Computed values

Compound  Symmetry  System  Functional  Remark  Result
Si0.5Ge0.5(100)-(2×1), with one H on each dimer atom, after adsorbing 3.3 HCl per nm²  -  removal of one surface atom as GeH2(g), 1.23 nm² cell  rev-vdW-DF2//r2SCAN+rVV10  not checked against measurements; a rebuilt layer, which a real surface needn't reach; an upper bound; one random arrangement of the alloy  removal energy at the easiest site found, with any ligands taken from the surface 2.47 eV
a-Ta2O5 (4.7 OH/nm²)  -  reaction C5H13O2Si* + H2 → C5H14O2Si + H* at a full inhibitor layer of trimethoxy(propyl)silane (bound by Si(nPr)(OMe)3 + H* → SiC5H13O2* + CH4O; 1.6 per nm²), 1.27 nm² periodic slab, gas held at 10 Pa  transition-state theory on optB88-vdW//r2SCAN+rVV10  r2SCAN+rVV10 missed its lab check on layers' densities and losses; one patch of a glass that a learned potential made; the loss may only thin the layer; the slab has a lower form  log10 of the net rate per site in s⁻¹ at 150 °C, for this reaction in the absence of competing ones -25.8; log10 of the net rate per site in s⁻¹ at 250 °C, for this reaction in the absence of competing ones -20.4; log10 of the net rate per site in s⁻¹ at 350 °C, for this reaction in the absence of competing ones -16.7; log10 of the net rate per site in s⁻¹ at 450 °C, for this reaction in the absence of competing ones -14.0
rutile GeO2  P42/mnm  averaged over directions  PBEsol (partly with r2SCAN force constants) + Boltzmann transport (3- and 4-phonon scattering)  not checked against measurements  κL (300 K, isotopically pure) 47.6 W/m-K
the aqueous cleavage of the Si-O bond of Si(OSiH3)(CH3)2-OSiH3 (a cluster model of a low-k organosilicate) by F⁻  -  3 further explicit waters, etchant at 1 mol/L, direct path with no adduct  r2SCAN-D4/SMD//B3LYP-D4  this method missed its lab check; a lower path may exist  ΔG‡ at 25 °C (maximum rise in G from the reactants or any prior minimum) 116.0 kJ/mol; per-bond log10 TST rate (rate in s⁻¹) for 1 M etchant at T = 25 °C -7.5
amorphous indium-zinc oxide (1:3 In:Zn)  -  O atom (bonded to 1 In and 3 Zn; 3.17 Å from the defect) at interstitial H (charge -1; as a hydroxyl; nearest metals In at 2.3 Å, Zn at 2.4 Å, Zn at 2.6 Å, In at 2.7 Å and Zn at 2.7 Å)  LAK on r2SCAN geometries  such values missed their lab check; a learned potential made the glass; it may ionize in a larger cell; metals trap two of the electrons, and in HSE06 such forms are almost never as stable as charge +1  electric quadrupole coupling constant C_Q of the O-17 nucleus 1.40 MHz
OH/H-terminated Ge(100)-(2×1) (one of each per dimer, all OH on the same side of the dimer row)  -  band of the O-H stretch of OH bonded to Ge and Hf (one mode per cell) at the reacting site after the step O-H* + HfCl4 → O-HfCl3* + HCl, lateral cell size 1.3 nm²  DFT (PBEsol)  not checked against measurements; the product may have lower forms  infrared intensity I⊥ (per cell, field perpendicular to the surface plane) 34 km/mol
α-cristobalite SiO2(101) surface with 4.9 single silanol groups per nm²  -  band of the antisymmetric deformation of CH3 bonded to In (4 modes per cell) at the reacting site after the step O-H* + InMe3 → O-InMe2* + CH4, lateral cell size 1.6 nm²  DFT (PBEsol)  not checked against measurements; the product may have lower forms; rough, from few k-points  in-plane infrared intensity Ix + Iy per cell 8.3 km/mol
dissociative electron ionization of gaseous Al(OAc) to rearranged OAc⁺ + Al + 2e⁻  -  -  PBE0-D3(BJ)//ωB97X-D3(BJ)  not checked against measurements  reaction threshold energy from thermochemistry at 0 K 12.99 eV